Calculations on a (11-1)-oriented Sr3Si2As4 surface [C2/c] (outermost layer SrAs, subsurface Sr) with r2SCAN+rVV10 yield an azimuthally averaged tensile surface stress of 0.2 N/m.

Calculations on fluorine on the oxygen site (FO) in ordered Cd0.75Zn0.25O [Pmn2_1] (Wyckoff position 2a at (0, 0.83, 0.14), chemical potentials most favourable to the defect) with r2SCAN with HSE06 band edges (remark: Its formation energy is below zero at every Fermi level, so either the crystal takes up this defect in bulk, or a competing phase that would limit it isn't listed) yield a ΔH_f (E_F = E_VBM + E_g/2) of -1.11 eV.